{"formula": "amorphous Ga-Zn oxide (Ga:Zn = 1:5)", "case": "H atom (neighbours Zn at 1.63 Å (which has 3 O), Zn at 1.85 Å (3 O); nearest O at 2.93 and 3.01 Å) at an O vacancy holding one H (charge +1; as H on metal; the missing O was bonded to 4 Zn; nearest metals Zn at 1.8 Å, Zn at 1.9 Å, Zn at 2.6 Å, Zn at 2.7 Å and Zn at 3.1 Å)", "xc": "r2SCAN", "remark": "such values missed their lab check, which had only other elements; a learned potential made the glass", "C_Q(²H) [MHz]": 0.058, "η (EFG)": 0.30}